Compound, Space group, System, Functional, Phonon frequency at which cumulative κ_lat reaches 50% of the total [cm^-1], Phonon frequency at which cumulative κ_lat reaches 90% of the total [cm^-1]
Ag4 Ge1 P10, "R3m, rhombohedral", at a temperature of 300 K, DFT (r2SCAN), 34, 127
GaRhO3 (gallium rhodium oxide), "R-3, rhombohedral", at a temperature of 300 K, DFT (r2SCAN), 79, 190
Bi2MgO6, P42/mnm, at 600 K, DFT (r2SCAN), 59, 166
monoclinic copper germanium sulfide, -, at a temperature of 300 K, DFT (r2SCAN), 37, 64
HfAuAl intermetallic, "F-43m, cubic", at a temperature of 600 K, DFT (r2SCAN), 58, 101
TiFeIrGa, F-43m, at 300 K, DFT (r2SCAN), 87, 190
Ge1 Pt1 S3, "C2/m, monoclinic", at a temperature of 300 K, r2SCAN+rVV10, 65, 138
Cs2PtC2 (cesium platinum carbide), "P-3m1, trigonal", at a temperature of 600 K, DFT (r2SCAN), 91, 409